DFT results

Compound & Symmetry & Functional & Result \\
\hline
BaAg2Sn & R-3m & DFT-r2SCAN & mean Bader charge (Ba) 1.29 e; mean Bader charge (Ag) -0.45 e; mean Bader charge (Sn) -0.40 e \\
Y4ScSe5 & I4/mmm & DFT-r2SCAN & unscreened plasma energy of free electrons 5.55 eV; least unscreened plasma energy over polarisations 4.96 eV; lowest plasmon 2.71 eV; width of clear window above plasmon 0.00 eV; plasmonic quality −ε1/ε2 at 633 nm 2.0; sunlight absorbed by an opaque piece 32 % \\
RuOsSb4 & P2/m & DFT-r2SCAN & electrons per atom (filled shells, Ru 4d) 7.6; band centre from the valence band top (filled shells, Ru 4d) -2.23 eV; electrons per atom (filled shells, Os 5d) 7.3; band centre from the valence band top (filled shells, Os 5d) -2.38 eV; electrons per atom (filled shells, Sb 5s) 1.6; band centre from the valence band top (filled shells, Sb 5s) -9.40 eV \\
ScPt6Cu & P4/mmm & DFT-r2SCAN & shear modulus 85.4 GPa; Young's modulus 228 GPa; Poisson ratio 0.33; density 17.6 g/cm³; hydrostatic bulk modulus 229 GPa; universal anisotropy index 0.38 \\
Pd13S2 & P-1 & DFT-r2SCAN & elastic constant (C24) 3.6 GPa; elastic constant (C25) -13.5 GPa; elastic constant (C26) 7.8 GPa; elastic constant (C34) 0.7 GPa; elastic constant (C35) 12.7 GPa; elastic constant (C36) -5.4 GPa \\
Mg2Ir12P7 & P-6 & DFT-r2SCAN & permittivity at 633 nm (ε1) 11; permittivity at 633 nm (ε2) 18 \\
CaErAgTe3 & P2_1/m & r²SCAN+rVV10 & hole mass (along b) 0.18 m_e; hole mass (normal to the bc plane) 1.1 m_e; hole mass (along c) 2.3 m_e \\
AlB2-type TaB2 & - & DFT-r2SCAN & field gradient Vzz (Ta) 9.60 ×10²¹ V/m²; field gradient's asymmetry (Ta) 0.00; quadrupole coupling size (Ta) 736 MHz; highest NQR line (Ta) 158 MHz; field gradient Vzz (B) 0.02 ×10²¹ V/m² \\
Sr6AsN2Cl3 & C2/m & r²SCAN+rVV10 & volume 25 Å³ per atom \\
La2BiSb & R-3m & r²SCAN+rVV10 & field gradient's asymmetry (Sb) 0.00; quadrupole coupling size (Sb) 3.62 MHz; highest NQR line (Sb) 1.09 MHz \\
Cs3(NH3)4H3 & I-43d & DFT-r2SCAN & calculated least direct gap 4.52 eV \\
ZnCrSnF6 & Cc & r²SCAN+U & effective density of valence states at 300 K 8.4e+20 per cm³; distance to the next valence band of its spin 0.00 eV; distance to the valence top of the other spin 1.65 eV \\